Simulation summary

compound, symmetry, case, theory, remark, result
Pb₂(BO₃)Br, P321, N dopant on an O site (NO), r2SCAN with HSE06 band edges, -, number of unpaired spins in charge state +1 0.00; number of unpaired spins in charge state 0 1; number of unpaired spins in charge state -1 0.00
praseodymium oxide bromide, P4/nmm, Br-on-O antisite defect (BrO), r2SCAN+rVV10 with HSE06 band edges, further charges may be stable, number of unpaired spins in charge state +1 0.00; number of unpaired spins in charge state 0 1